Task: estimate the HSE06 (partly with r2SCAN force constants) + T-matrix and Boltzmann transport result for nitrogen substituting for oxygen in ZnInGaO4 [R3m] (ordered model, (3 Ga + 1 Zn)-coordinated O site, charge -1, no free-carrier scattering, 1e20 defects/cm³) (remark: the same calculation in r2SCAN missed its lab check on dopants that give free carriers; the real, disordered material conducts heat much less well).
Answer: average phonon-defect scattering rate at 0.5 THz due to the mass difference only 4.3e-06 ns⁻¹, average phonon-defect scattering rate at 1 THz due to the mass difference only 6.5e-05 ns⁻¹, average phonon-defect scattering rate at 1.5 THz due to the mass difference only 0.00032 ns⁻¹, average phonon-defect scattering rate at 2 THz due to the mass difference only 0.00086 ns⁻¹, average phonon-defect scattering rate at 3 THz due to the mass difference only 0.0046 ns⁻¹ and average phonon-defect scattering rate at 4 THz due to the mass difference only 0.0095 ns⁻¹

Task: estimate the PBEsol (partly with r2SCAN force constants) + T-matrix and Boltzmann transport result for antimony substituting for aluminum in zinc blende AlP [F-43m] (neutral, 1e20 defects/cm³) (remark: the same calculation in r2SCAN missed its lab check; from a small supercell, whose images affect the defect strongly; the force constants are rough).
Answer: average phonon-defect scattering rate at 1 THz due to the mass difference only 0.68 ns⁻¹, average phonon-defect scattering rate at 1.5 THz due to the mass difference only 6.0 ns⁻¹, average phonon-defect scattering rate at 2 THz due to the mass difference only 57 ns⁻¹, average phonon-defect scattering rate at 3 THz due to the mass difference only 100 ns⁻¹, average phonon-defect scattering rate at 4 THz due to the mass difference only 48 ns⁻¹ and average phonon-defect scattering rate at 6 THz due to the mass difference only 40 ns⁻¹

Q: What does HSE06 (partly with r2SCAN force constants) + T-matrix and Boltzmann transport give for phosphorus substituting for oxygen in β-Ga2O3 (threefold (two tetrahedral Ga neighbors) O site, charge -1, P relaxed off the site, no free-carrier scattering, 1e20 defects/cm³) (remark: the same calculation in r2SCAN missed its lab check on dopants that give free carriers; the longest shear waves are probably too slow)?
A: The average phonon-defect scattering rate at 1 THz due to the mass difference only is 0.0034 ns⁻¹.

Task: estimate the r2SCAN + T-matrix and Boltzmann transport result for silver substituting for silicon in 3C-SiC (neutral, 3 unpaired electrons, 1e20 defects/cm³) (remark: this method missed its lab check; leaves out scattering by the defect's spin or reorientation).
Answer: average phonon-defect scattering rate at 2 THz due to the mass difference only 0.67 ns⁻¹, average phonon-defect scattering rate at 3 THz due to the mass difference only 5.0 ns⁻¹, average phonon-defect scattering rate at 4 THz due to the mass difference only 32 ns⁻¹, average phonon-defect scattering rate at 6 THz due to the mass difference only 350 ns⁻¹, average phonon-defect scattering rate at 8 THz due to the mass difference only 88 ns⁻¹ and average phonon-defect scattering rate at 12 THz due to the mass difference only 58 ns⁻¹

Task: estimate the r2SCAN + T-matrix and Boltzmann transport result for Pd on Ge's site in diamond-cubic Ge [Fd-3m] (neutral, 1e20 defects/cm³) (remark: this method missed its lab check; the change in the bonds probably reaches beyond the atoms calculated; rough, as its electronic state depends on the k-points; rough, as an atom is too loosely held to be harmonic; rough, as its distortion may be an artifact of one k-point).
Answer: average phonon-defect scattering rate at 0.5 THz due to the mass difference only 0.0024 ns⁻¹, average phonon-defect scattering rate at 1 THz due to the mass difference only 0.047 ns⁻¹, average phonon-defect scattering rate at 1.5 THz due to the mass difference only 0.39 ns⁻¹, average phonon-defect scattering rate at 2 THz due to the mass difference only 3.9 ns⁻¹, average phonon-defect scattering rate at 3 THz due to the mass difference only 5.0 ns⁻¹ and average phonon-defect scattering rate at 4 THz due to the mass difference only 1.8 ns⁻¹

Task: estimate the r2SCAN + T-matrix and Boltzmann transport result for indium substituting for gallium in GaN (neutral, 1e20 defects/cm³) (remark: this method missed its lab check).
Answer: average phonon-defect scattering rate at 1 THz due to the mass difference only 0.020 ns⁻¹, average phonon-defect scattering rate at 1.5 THz due to the mass difference only 0.11 ns⁻¹, average phonon-defect scattering rate at 2 THz due to the mass difference only 0.42 ns⁻¹, average phonon-defect scattering rate at 3 THz due to the mass difference only 3.8 ns⁻¹, average phonon-defect scattering rate at 4 THz due to the mass difference only 32 ns⁻¹ and average phonon-defect scattering rate at 6 THz due to the mass difference only 19 ns⁻¹

Q: What does r2SCAN + T-matrix and Boltzmann transport give for S on O's site in wurtzite BeO [P63mc] (neutral, 1e20 defects/cm³) (remark: this method missed its lab check)?
A: The average phonon-defect scattering rate at 3 THz due to the mass difference only is 0.17 ns⁻¹, the average phonon-defect scattering rate at 4 THz due to the mass difference only is 0.60 ns⁻¹, the average phonon-defect scattering rate at 6 THz due to the mass difference only is 4.4 ns⁻¹, the average phonon-defect scattering rate at 8 THz due to the mass difference only is 25 ns⁻¹, the average phonon-defect scattering rate at 12 THz due to the mass difference only is 42 ns⁻¹ and the average phonon-defect scattering rate at 16 THz due to the mass difference only is 47 ns⁻¹.

Q: What does r2SCAN + T-matrix and Boltzmann transport give for germanium substituting for aluminum in alpha-Al2O3 (charge -3, Ge relaxed off the site, no free-carrier scattering, 1e20 defects/cm³) (remark: this method missed its lab check on dopants that give free carriers)?
A: The average phonon-defect scattering rate at 2 THz due to the mass difference only is 0.24 ns⁻¹, the average phonon-defect scattering rate at 3 THz due to the mass difference only is 1.6 ns⁻¹, the average phonon-defect scattering rate at 4 THz due to the mass difference only is 8.0 ns⁻¹, the average phonon-defect scattering rate at 6 THz due to the mass difference only is 140 ns⁻¹, the average phonon-defect scattering rate at 8 THz due to the mass difference only is 87 ns⁻¹ and the average phonon-defect scattering rate at 12 THz due to the mass difference only is 39 ns⁻¹.

Q: What does HSE06 (partly with r2SCAN force constants) + T-matrix and Boltzmann transport give for hafnium substituting for gallium in GaP (charge +1, no free-carrier scattering, 1e20 defects/cm³) (remark: the same calculation in r2SCAN missed its lab check on dopants that give free carriers; from a small supercell, whose images affect the defect strongly)?
A: The average phonon-defect scattering rate at 0.5 THz due to the mass difference only is 0.023 ns⁻¹, the average phonon-defect scattering rate at 1 THz due to the mass difference only is 0.51 ns⁻¹, the average phonon-defect scattering rate at 1.5 THz due to the mass difference only is 5.3 ns⁻¹, the average phonon-defect scattering rate at 2 THz due to the mass difference only is 72 ns⁻¹ and the average phonon-defect scattering rate at 3 THz due to the mass difference only is 42 ns⁻¹.

Q: What does PBEsol (partly with r2SCAN force constants) + T-matrix and Boltzmann transport give for F on As's site in zinc-blende GaAs [F-43m] (charge +2, F relaxed off the site, no free-carrier scattering, 1e20 defects/cm³) (remark: the same calculation in r2SCAN missed its lab check on dopants that give free carriers)?
A: The average phonon-defect scattering rate at 0.5 THz due to the mass difference only is 0.0084 ns⁻¹, the average phonon-defect scattering rate at 1 THz due to the mass difference only is 0.15 ns⁻¹, the average phonon-defect scattering rate at 1.5 THz due to the mass difference only is 1.0 ns⁻¹, the average phonon-defect scattering rate at 2 THz due to the mass difference only is 5.2 ns⁻¹, the average phonon-defect scattering rate at 3 THz due to the mass difference only is 21 ns⁻¹ and the average phonon-defect scattering rate at 4 THz due to the mass difference only is 5.9 ns⁻¹.

Task: estimate the r2SCAN + T-matrix and Boltzmann transport result for a substitutional gold dopant in Si (charge -1, no free-carrier scattering, 1e20 defects/cm³) (remark: this method missed its lab check on dopants that give free carriers; rough, as its electronic state depends on the k-points; sensitive to a small gap between the defect's levels).
Answer: average phonon-defect scattering rate at 1 THz due to the mass difference only 1.3 ns⁻¹, average phonon-defect scattering rate at 1.5 THz due to the mass difference only 12 ns⁻¹, average phonon-defect scattering rate at 2 THz due to the mass difference only 140 ns⁻¹, average phonon-defect scattering rate at 3 THz due to the mass difference only 150 ns⁻¹, average phonon-defect scattering rate at 4 THz due to the mass difference only 76 ns⁻¹ and average phonon-defect scattering rate at 6 THz due to the mass difference only 74 ns⁻¹

Q: What does PBEsol (partly with r2SCAN force constants) + T-matrix and Boltzmann transport give for C on B's site in cubic BAs [F-43m] (neutral, 1 unpaired electron, 1e20 defects/cm³) (remark: the same calculation in r2SCAN missed its lab check; leaves out scattering by the defect's spin or reorientation; rough, as its electronic state depends on the k-points; sensitive to a small gap between the defect's levels)?
A: The average phonon-defect scattering rate at 1.5 THz due to the mass difference only is 6.4e-05 ns⁻¹, the average phonon-defect scattering rate at 2 THz due to the mass difference only is 0.00021 ns⁻¹, the average phonon-defect scattering rate at 3 THz due to the mass difference only is 0.0013 ns⁻¹, the average phonon-defect scattering rate at 4 THz due to the mass difference only is 0.0067 ns⁻¹, the average phonon-defect scattering rate at 6 THz due to the mass difference only is 0.013 ns⁻¹ and the average phonon-defect scattering rate at 8 THz due to the mass difference only is 0.0025 ns⁻¹.